formula  space group  system  theory  remark  result
tetragonal NbBiK2O6  P4/mmm, #123  -  SevenNet-0 (machine-learned potential)  -  bulk modulus 109 GPa
monoclinic Li2As3  C2/m, #12  -  PBE+D3(BJ)  doubtful  mean electron mass 0.25 electron masses
HgZnS2  P63mc  -  LDA  -  mean electron mass 0.07 electron masses
hexagonal VTa3C2  P63/mmc, #194  -  GGA-PBEsol  -  volume 13 Å³ per atom
trigonal GaIn2NAs2  P3m1, #156  -  PET-MAD-S 1.6 (machine-learned potential)  -  energy of formation -0.1 eV per atom
rhombohedral MgGeN2  R3m, #160  biaxial ε∥ = +2%, (0001) plane  GGA-PBE  -  volume 13 Å³ per atom
cubic TaC  Fm-3m, #225  fixed VC cell  GGA-PBEsol  -  mean distance to the nearest neighbour 2.062 Å; mean distance from the Ta site to its 6 nearest neighbours 2.062 Å
VSeO4  P21/c  spins ferromagnetic  r²SCAN  -  largest spin moment on one atom 0.701 μB
cubic GaIn3N4  P-43m, #215  -  HSEsol  -  computed band gap 1.0 eV
hexagonal InCaNH2  P-6m2, #187  at a pressure of 1 GPa  PBE0  -  computed smallest direct gap 2.244 eV
AlGaN2  P4/mmm  -  PBE+D3  -  shear modulus (Hill average) 183.8 GPa; Young's modulus (Hill average) 439.5 GPa; elastic constant C11 538.4 GPa; elastic constant C12 17.39 GPa; elastic constant C13 166.0 GPa
tetragonal PtS  P42/mmc, #131  biaxial ε∥ = +1.5%, (100) plane  PET-OMAD-S (machine-learned potential)  without LO-TO splitting  top optical phonon 445 cm⁻¹
cubic Cd2Na  Fd-3m, #227  -  vdW-DF-cx  -  lowest optical phonon at the zone centre (negative if imaginary) 48.85 cm⁻¹
InGa2N3  I-4m2  +2% uniaxial strain along [001]  GFN1-xTB (tight binding)  -  lowest optical phonon at the zone centre (negative if imaginary) 89.45 cm⁻¹
tetragonal AlGaMgSe4  I-4, #82  -  GGA-PBEsol  -  static permittivity 9
rhombohedral PbBaF2Br2  R-3m, #166  fixed BaPbF2Cl2 cell  GGA-PBE  -  mean distance to the nearest neighbour 2.860 Å; mean distance from the Br site to its 7 nearest neighbours 3.221 Å